{"compound": "Ge₄SeS₃", "space_group": "P-1, No. 2", "system": "Na_Ge, atomically ordered alloy, substitution at the 2i Wyckoff site, 3 neighbouring S atoms, average site–S distance 2.44 Å", "method": "HSE06 hybrid DFT", "distance from the Na atom to its nearest neighbour, S (charge -1) [Å]": 2.75, "displacement of the Na atom from the lattice site (charge -1) [Å]": 0.26}